Simulation summary

Task: estimate the MS-PBEl result for Au substituting for Ru in TiRuAl5 (P4/mmm) (1 in 4).
Answer: average DOS within approximately ±0.4 eV of the Fermi level 0.412 states/eV per atom

Task: estimate the DFT-PBEsol result for a neutral Ti-on-Al antisite (site 1 of 3) in TiRu<sub>6</sub>Al<sub>5</sub> (I4/mmm) (24-atom cell).
Answer: average DOS within approximately ±0.4 eV of the Fermi level 0.663 states/eV per atom

Task: estimate the DFT (LDA) result for NbW2MoTe8 (Pmm2) (remark: doubtful: the average over energy may be far from the value at the Fermi level itself, and can even change the other way).
Answer: average DOS within approximately ±0.4 eV of the Fermi level 0.382 states/eV per atom

Q: What does r2SCAN+rVV10 give for neutral interstitial H in Nb<sub>5</sub>B<sub>2</sub>As (Fmmm) (32-atom cell)?
A: The average DOS within approximately ±0.4 eV of the Fermi level is 0.293 states/eV per atom.

Task: estimate the r2SCAN+SOC result for a Ta-for-Zr substitution (6-fold site) in Sc<sub>2</sub>Zr<sub>3</sub>C<sub>4</sub> (C2/m) (1 in 9).
Answer: average DOS within approximately ±0.4 eV of the Fermi level 0.321 states/eV per atom

Q: What does PBEsol+D3(BJ) give for La<sub>5</sub>Si<sub>2</sub>Te (Fmmm)?
A: The average DOS within approximately ±0.4 eV of the Fermi level is 1.205 states/eV per atom.

Q: What does HSEsol give for TiNb<sub>4</sub>WC<sub>4</sub> (P-1)?
A: The average DOS within approximately ±0.4 eV of the Fermi level is 0.318 states/eV per atom.

Task: estimate the DFT (LDA) result for rock salt indium monoarsenide.
Answer: average DOS within approximately ±0.4 eV of the Fermi level 0.485 states/eV per atom

Q: What does DFT-r2SCAN give for Mn<sub>6</sub>AlGa<sub>2</sub>B<sub>6</sub> (C2/m) (remark: doubtful: the cells may be in different spin or electronic states, so their differences needn't come from the stated change)?
A: The average DOS within approximately ±0.4 eV of the Fermi level is 0.599 states/eV per atom, the spin polarisation of the electronic states near the Fermi level is -27.70 % and the highest spin moment of any atom is 2.319 μB.

Task: estimate the DFT-HSE06 result for ordered Co<sub>3</sub>Al<sub>3.5</sub>Ga<sub>0.5</sub> (Pm).
Answer: average DOS within approximately ±0.4 eV of the Fermi level 0.461 states/eV per atom

Task: estimate the DFT-r2SCAN result for a S-for-P substitution in Y<sub>4</sub>AsPSe<sub>2</sub> (P2/m) (1 in 4).
Answer: average DOS within approximately ±0.4 eV of the Fermi level 0.325 states/eV per atom

Task: estimate the mBEEF result for BaMgAgAl (R3m).
Answer: average DOS within approximately ±0.4 eV of the Fermi level 0.596 states/eV per atom

Task: estimate the r2SCAN+SOC result for a Hf-for-Zr substitution in MgZrPd (P31m) (1 in 9).
Answer: average DOS within approximately ±0.4 eV of the Fermi level 0.785 states/eV per atom

Task: estimate the DFT-PBEsol result for a neutral Pd-on-Fe antisite (next to 2 Fe and 10 Pd) in Fe<sub>3</sub>Pd<sub>5</sub> (Cmmm) (32-atom cell).
Answer: average DOS within approximately ±0.4 eV of the Fermi level 0.856 states/eV per atom, spin polarisation of the electronic states near the Fermi level -54.67 %, cell spin magnetic moment 40.44 μB and highest spin moment of any atom 3.160 μB

Q: What does DFT-PBEsol give for a neutral Pd vacancy (site 2 of 5) in ordered Zr<sub>0.5</sub>Ti<sub>0.5</sub>Pd<sub>7</sub> (P4/mmm) (32-atom cell)?
A: The average DOS within approximately ±0.4 eV of the Fermi level is 0.987 states/eV per atom.

Task: estimate the DFT-r2SCAN result for a neutral Ga-on-Fe antisite in Y<sub>3</sub>Fe<sub>4</sub>Ga<sub>4</sub> (I-42m) (33-atom cell).
Answer: average DOS within approximately ±0.4 eV of the Fermi level 0.639 states/eV per atom, spin polarisation of the electronic states near the Fermi level -18.03 % and highest spin moment of any atom 2.646 μB

Task: estimate the vdW-DF3-opt2 result for CuGePSe (R3m).
Answer: average DOS within approximately ±0.4 eV of the Fermi level 0.217 states/eV per atom

Q: What does r2SCAN+D3(BJ)-ATM+SOC give for Y<sub>3</sub>Cu<sub>4</sub>Si<sub>2</sub> (C2/m)?
A: The average DOS within approximately ±0.4 eV of the Fermi level is 0.431 states/eV per atom.

Q: What does optB86b-vdW give for a Ta-for-Nb substitution in 3R-niobium(IV) selenide (25% Ta) (remark: doubtful: the cells may differ in a second way, such as a distortion that only some of them made, so their differences needn't come from the stated change)?
A: The average DOS within approximately ±0.4 eV of the Fermi level is 0.705 states/eV per atom.

Q: What does vdW-DF2 give for a Ga-for-B substitution in Pd<sub>2</sub>B (Pnnm) (1 in 8)?
A: The average DOS within approximately ±0.4 eV of the Fermi level is 0.310 states/eV per atom.

Task: estimate the DFT-PBEsol result for Ti<sub>3</sub>Ni<sub>4</sub> (R-3).
Answer: average DOS within approximately ±0.4 eV of the Fermi level 0.886 states/eV per atom

Task: estimate the LAK result for Ta<sub>2</sub>CoIrGe<sub>2</sub> (Pmc2<sub>1</sub>).
Answer: average DOS within approximately ±0.4 eV of the Fermi level 0.349 states/eV per atom

Q: What does DFT-HSE06 give for InAl<sub>5</sub>N<sub>5</sub>As (P3m1)?
A: The average DOS within approximately ±0.4 eV of the Fermi level is 0.073 states/eV per atom.

Task: estimate the DFT-PBEsol result for a neutral Hf-on-Al antisite (13-fold site) in HfRh2Al5 (I4/mmm) (40-atom cell).
Answer: average DOS within approximately ±0.4 eV of the Fermi level 0.388 states/eV per atom

Q: What does r2SCAN+rVV10 give for a Ge-for-C substitution (site 3 of 5) in Nb<sub>2</sub>Si<sub>3</sub>C<sub>5</sub> (P3m1) (1 in 20)?
A: The average DOS within approximately ±0.4 eV of the Fermi level is 0.320 states/eV per atom.

Task: estimate the WC result for Sc3RhAu2 (P4/mmm).
Answer: average DOS within approximately ±0.4 eV of the Fermi level 0.733 states/eV per atom

Q: What does DFT-r2SCAN give for a Pd-for-Pt substitution (site 4 of 4) in FeCo<sub>7</sub>Pt<sub>8</sub> (C2/m) (1 in 24)?
A: The average DOS within approximately ±0.4 eV of the Fermi level is 0.759 states/eV per atom, the spin polarisation of the electronic states near the Fermi level is -58.24 %, the cell spin magnetic moment is 61.06 μB and the highest spin moment of any atom is 3.287 μB.

Q: What does DFT-PBEsol give for a neutral Ag vacancy (site 6 of 7) in Pt<sub>5</sub>Ag<sub>7</sub> (Pm) (36-atom cell)?
A: The average DOS within approximately ±0.4 eV of the Fermi level is 0.534 states/eV per atom.

Task: estimate the DFT-PBEsol result for a neutral Co-on-Nb antisite in NbRhCoGa (I-4m2) (32-atom cell).
Answer: average DOS within approximately ±0.4 eV of the Fermi level 0.627 states/eV per atom

Task: estimate the DFT-PBEsol result for Y<sub>15</sub>TaIr<sub>12</sub>Au<sub>4</sub> (I4mm).
Answer: average DOS within approximately ±0.4 eV of the Fermi level 0.558 states/eV per atom

Task: estimate the DFT-PBEsol result for SrBi2S6 (P-31m).
Answer: average DOS within approximately ±0.4 eV of the Fermi level 0.639 states/eV per atom

Task: estimate the rVV10 result for a neutral Te vacancy in Zr3Te2 (I4/mmm) (25-atom cell).
Answer: average DOS within approximately ±0.4 eV of the Fermi level 0.869 states/eV per atom